Computed values

Si(111), with one H on each top Si atom, then modified (H replaced by F: 0.9 per nm²), recoil ejection of SiF from the surface, kick along the outward normal to the group SiF as a whole, which has 3 Si-Si bonds to the surface and whose Si lies 1.63 Å below the highest atom, 1.15 nm² cell at 0 K by r2SCAN molecular dynamics (remark: this method missed its lab check on differences between elements' cohesive energies; the threshold for a recoil of one of its atoms alone could be quite different) => Eth for recoil ejection 7.70 eV, threshold recoil energy divided by the unrelaxed removal energy 1.22